Simulation summary

Compound, Symmetry, Theory, Remark, ω_max(Γ) [cm-1]
GaAl2As2Sb, #156, HSE06, without LO-TO splitting, 374
PdPtNiSi3, #160, PBEsol, without LO-TO splitting, 386